Simulation summary

crystal, symmetry, system, theory, remark, result
SbAl2NAs2, Imm2, -, SevenNet-l3i5 (machine-learned potential), without LO-TO splitting, highest Γ-point phonon frequency 539 cm⁻¹
PbMgS2, I-42d, -, r²SCAN, -, me* 0.51 m_e
LaClAt2, R3m, -, rev-vdW-DF2, -, elastic constant C33 18.67 GPa; elastic constant C44 6.46 GPa; ν_VRH 0.326
Pb4GeSe3Te2, R-3m, on the lattice of Pb4SnSe3Te2, r²SCAN, -, me* 0.18 m_e
SbNiF6, R-3, -, r²SCAN, -, N(E) within ~0.2 eV of EF 0.198 states/eV per atom; spin polarization near the Fermi level -74.94 %; maximum spin magnetic moment on a single atom 1.645 μ_B
Sc3Co4Hg, R-3m, -, r²SCAN, -, density 8.021 g/cm3; mean NN distance 2.619 angstrom; lattice parameter a 4.376 angstrom; c-axis lattice parameter 21.39 angstrom; mean Hg-site bond distance (CN = 14) 2.852 angstrom
ZnCN2, R-3m, -, WC, -, ΔEf -0.02 eV per atom
La5Ge4, C2/m, -, HSE, doubtful: it includes the strain energy of another functional's geometry, ΔEf -0.88 eV per atom
ordered Hg0.6Zn0.4Te, R3m, -, PET-MAD-S 1.6 (machine-learned potential), -, atomic volume 32.7 Å3/atom
Nb3Ru3Ga2, R3m, in the V3Ru3Ga2 lattice, r²SCAN+SOC, -, N(E) within ~0.2 eV of EF 0.648 states/eV per atom
MgCdZnHgTe4, Pmm2, -, GGA-PBEsol, -, ΘD (elastic) 167.5 K; directionally averaged hole effective mass (harmonic mean) 0.170 m_e
ordered AlP0.4As0.2Sb0.4, R3m, -, PET-MAD-S 1.6 (machine-learned potential), -, ΔEf -0.45 eV per atom
Mn2NbS4, C2/m, -, GGA-PBEsol, -, mean Nb-site bond distance (CN = 6) 2.465 angstrom
Sc3Ag3VSe8, R-3m, -, r²SCAN, -, magnetic moment 0.09 μB/atom
VB4, Immm, -, r²SCAN, -, density 3.995 g/cm3; mean NN distance 1.843 angstrom; lattice parameter a 2.904 angstrom; unit-cell parameter b 4.852 angstrom; c-axis lattice parameter 5.558 angstrom; mean V-site bond distance (CN = 12) 2.207 angstrom
Cr2NiGe, P4/mmm, -, GGA-PBEsol, -, N(E) within ~0.2 eV of EF 0.857 states/eV per atom; average band velocity magnitude at EF 3.047 10⁵ m/s